## bare Ru(0001) versus AlN(0001), with NH2 on three in four of the top Al atoms and NH3 on the rest, initial uptake of tricarbonyl(trimethylenemethane)ruthenium after the inhibitor aniline (100 Pa; a full layer wherever it stays), precursor at 10 Pa
transition-state theory on r2SCAN+rVV10 (no better than guessing on published processes) results
remark: this method missed its lab check on sticking probabilities; first steps on ideal surfaces, not a film's selectivity; this approach missed its lab check on selectivity; uptake on AlN may be too low; uptake on Ru(0001) may be too high
log10 of the uptake rate on Ru(0001) over that on AlN (150 °C): 19.8
log10 of the uptake rate on Ru(0001) over that on AlN (250 °C): 16.8
log10 of the uptake rate on Ru(0001) over that on AlN (350 °C): 14.6